DFT results

When unstrained RbPrS2 (α-NaFeO2 type, R-3m) is measured, a = 4.222, c = 22.87 Å (X-ray diffraction). With PBEsol, we obtain for RbPrS2 [R-3m] ((0001)-plane biaxial strain: +0.75%) a lattice constant a of 4.180 Å. With PBEsol, we obtain for WTiSn2S8 [C2/m] a volume of 21.6 Å³ per atom. Calculations on PtZn2Ge [P63/mmc] (+3% biaxial strain in the (0001) plane) with MGGAC yield a density of states within about 0.2 eV of the Fermi level of 0.164 states/eV per atom. With rSCAN, we obtain for MgFeIrSn [F-43m] a magnetic moment of 0.58 μB per atom. With PBEsol, we obtain for Ni4AgSe8 [F-43m] (+1.6% uniaxial strain along [111]) a volume of 19.7 Å³ per atom. Calculations on Rh3Li2 [R-3m] with PBEsol yield a volume of 14.0 Å³ per atom. With LDA, we obtain for Ti5Co4Al [P4/mmm] (remark: doubtful: it relaxed to a cell whose proportions differ from the given one's by over 8%) a magnetic moment of 0.00 μB per atom. With PBEsol, we obtain for L10 NiPd a bulk modulus of 209 GPa. With SG4, we obtain for Hg3SnPb2As3Sb3 [Cm] a density of states within about 0.4 eV of the Fermi level of 0.182 states/eV per atom. Calculations on PbHgSe2 [Pnma] with PBEsol yield a formation energy of -0.33 eV per atom. Calculations on PbSnSb2O8 [C2/m] with r²SCAN yield an electron effective mass of 2.20 electron masses. Calculations on Ni7Pd2 [P-62m] with r²SCAN yield a formation energy of 0.13 eV per atom. Measurements on Fe (bcc, Im-3m) find a density of 7.9 g/cm³ (298 K). With PBEsol, we obtain for hcp Fe [P63/mmc] (spins up-up-down) a lattice constant a of 2.428 Å, a lattice constant c of 3.836 Å, a density of 9.470 g/cm³ and a mean distance to the nearest neighbour of 2.376 Å. With TASK, we obtain for Cd4MgS4Te [Imm2] an electron effective mass of 0.22 electron masses. Calculations on Fe6GaGe [P4/mmm] with TM yield a magnetic moment of 1.69 μB per atom. With HSE06, we obtain for MgTaPtAu [P4mm] (remark: doubtful: it includes the strain energy of another functional's geometry) a formation energy of -0.54 eV per atom.